Calculations on FeNiSi2 in P21 with r2SCAN yield a B0 of 203 GPa.